First-principles data

Calculations on Al5 Cu1 Mo2 (P4/mmm) with r²SCAN (remark: doubtful) yield a bulk resistivity at room temperature of 24.3 μΩ cm. Calculations on Al2 Ca1 Pt3 (P6/mmm) with rMS-RPBEl yield an electronic DOS in a window of about ±0.2 eV centered on the Fermi energy of 0.253 states/eV per atom.